DFT results

Formula, Space group, System, Theory, Remark, "r_min(N–Se), charge state q = +1 [Å]"
rock-salt PbSe, Fm-3m, interstitial N, HSE06, this charge state isn't settled, 1.75